Simulation summary

Compound	Symmetry	Case	Functional	Bader charge of the Se atom (defect charge +1) [e]
Ga7AlAs8	F-43m	Se on As's site, an ordered alloy, on the 16e site with 1 Al + 3 Ga neighbours at a mean 2.45 Å	r2SCAN meta-GGA	-1.02